Task: estimate the r²SCAN+rVV10 result for a single Si atom interacting with a perfect free-standing monolayer of 1H-WS2 (as landed).
Answer: distance along the surface normal from the sheet mid-plane 3.76 Å, Bader effective charge of Si 0.43 e, local magnetic moment of Si (PAW sphere) 0.44 Bohr magnetons, smallest separation between the guest silicon and any sulfur atom of the host sheet 2.20 Å, largest atomic shift in the 2D host lattice 0.03 Å and total magnetization 2 Bohr magnetons

Q: What does r²SCAN+rVV10 give for one Cl atom on free-standing graphene with a divacancy whose 4 rim atoms are replaced by N and O in turn (as landed)?
A: The distance along the surface normal from the sheet mid-plane is 2.21 Å, the Bader effective charge of Cl is -0.34 e, the local magnetic moment of Cl (PAW sphere) is 0.03 Bohr magnetons, the smallest separation between the guest chlorine and any carbon atom of the host sheet is 1.96 Å, the largest atomic shift in the 2D host lattice is 0.42 Å and the total magnetization is 1 Bohr magnetons.

Task: estimate the r²SCAN+rVV10 result for one Kr atom on free-standing graphene with a 16-atom hole (four rings, fused as in pyrene) whose 10 rim atoms are replaced by O (noncovalently adsorbed).
Answer: distance along the surface normal from the sheet mid-plane 0.06 Å, distance to the defect center projected onto the sheet plane 0.72 Å, Bader effective charge of Kr 0.00 e, smallest separation between the guest krypton and any oxygen atom of the host sheet 3.72 Å, largest atomic shift in the 2D host lattice 0.00 Å and total magnetization 0.00 Bohr magnetons

Q: What does r²SCAN+rVV10 give for one O atom on free-standing monolayer h-BN with a four-atom hole (one N and its three neighbours) (where it lands) (remark: bonds of the sheet break open)?
A: The distance along the surface normal from the sheet mid-plane is 0.45 Å, the Bader effective charge of O is -0.37 e, the local magnetic moment of O (PAW sphere) is 0.00 Bohr magnetons, the smallest separation between the guest oxygen and any nitrogen atom of the host sheet is 1.44 Å, the largest atomic shift in the 2D host lattice is 0.33 Å and the total magnetization is 0.00 Bohr magnetons.

Q: What does r²SCAN+rVV10 give for one F atom on free-standing graphene with a four-atom hole (one C and its three neighbours) whose 6 rim atoms each carry one H (at its most stable site)?
A: The distance along the surface normal from the sheet mid-plane is 1.95 Å, the Bader effective charge of F is -0.62 e, the local magnetic moment of F (PAW sphere) is 0.01 Bohr magnetons, the smallest separation between the guest fluorine and any carbon atom of the host sheet is 1.45 Å, the largest atomic shift in the 2D host lattice is 0.38 Å and the total magnetization is 1 Bohr magnetons.

Q: What does r²SCAN+rVV10 give for one Re atom on suspended single-layer 1H-WS2 with two adjacent S2 double vacancies, each an empty column (adsorbed state, relaxed) (remark: this method missed its lab check)?
A: The atom–sheet distance, measured from the sheet's mid-plane is 1.48 Å.

Task: estimate the r²SCAN+rVV10 result for Ca adatom on suspended single-layer 1H-MoS2 with a single Nb_Mo substitution (at the saddle point for penetration through the sheet).
Answer: atom–sheet distance, measured from the sheet's mid-plane 0.00 Å, Q_B(Ca) 1.20 e, atomic moment of calcium by Hirshfeld analysis 0.05 Bohr magnetons, total magnetisation 1 Bohr magnetons, minimum Ca–Mo separation 2.31 Å and minimum Ca–S separation 2.45 Å

Task: estimate the r²SCAN+rVV10 result for one Cl atom on free-standing pristine monolayer 1H-MoS2 (at the transition state for passing through) (remark: bonds of the sheet break open; new bonds form within the sheet).
Answer: distance along the surface normal from the sheet mid-plane 0.76 Å, Bader effective charge of Cl -0.54 e, local magnetic moment of Cl (PAW sphere) 0.03 Bohr magnetons, smallest separation between the guest chlorine and any molybdenum atom of the host sheet 2.39 Å, largest atomic shift in the 2D host lattice 1.42 Å and sheet distortion energy ΔE_dist 9.25 eV